Calculated properties

Task: estimate the PBE0-D3(BJ)//ωB97X-D3(BJ) result for MoF6 + Al(C2H5)3 → Mo(C2H5)F5 + Al(C2H5)2F (gas-phase ligand exchange) (remark: not checked against measurements).
Answer: activation enthalpy at 298 K (from separated reactants, singlet path) -7.5 kJ/mol